DFT results

formula; symmetry; system; method; remark; result
ZrAgAl2; P4/mmm; -; SCAN+rVV10; -; heat of formation -0.44 eV per atom
GaAlN2; P3m1; on the lattice of InAlN2; DFT (PBEsol); -; effective mass of electrons 0.16 m₀
CsGeSbBr6; P312, no. 149; -; PET-OMAD-S (machine-learned potential); -; softest optical mode frequency at q = 0 (negative if unstable) 19.00 cm-1
Mn3Mg3Se4Te2; P3m1, no. 156; (0001) in-plane biaxial strain of +3%; r2SCAN meta-GGA; not the ground state; "largest local spin magnetic moment μ_spin 4.555 μB; energy difference ΔE with respect to the unstrained lattice 12.17 meV/atom; average of the two in-plane principal stresses (tension taken as positive) 2.261 GPa"
PdYP; F-43m, no. 216; -; r²SCANh; -; calculated lowest direct bandgap 1.560 eV
CaSnO3 (calcium tin oxide); Cmcm, no. 63; -; r2SCAN meta-GGA; -; heat of formation -2.47 eV per atom
MnLaSi; P4/nmm, no. 129; -; r²SCAN+D3(BJ); -; heat of formation -0.54 eV per atom
Ge5C; I-4m2, no. 119; -; OFR2; -; average volume per atom 18.6 Å3/atom